Ge<sub>4</sub>SSe<sub>3</sub> (Pm, monoclinic); rev-vdW-DF2 (remark: doubtful); lattice constant a: 4.410 Å; lattice constant b: 3.812 Å
In4Al4P4Sb3As (R3m), +0.5% biaxial strain in the (0001) plane; PBE; lattice constant a: 8.579 Å; lattice constant c: 20.74 Å; density: 4.263 g/cm³; mean distance to the nearest neighbour: 2.496 Å; shortest distance from Sb to its first shell of neighbours: 2.645 Å; longest distance from Sb to its first shell of neighbours: 2.828 Å
LiK<sub>3</sub>Cs<sub>2</sub>O<sub>2</sub>Te (P-4m2, tetragonal); r2SCAN; lattice constant a: 5.699 Å; lattice constant c: 9.094 Å; density: 3.090 g/cm³; mean distance to the nearest neighbour: 2.583 Å
Al<sub>4</sub>B<sub>2</sub>N<sub>3</sub>P<sub>3</sub> (P3m1, trigonal); rev-vdW-DF2; lattice constant a: 3.020 Å; lattice constant c: 18.85 Å; density: 2.950 g/cm³; mean distance to the nearest neighbour: 1.963 Å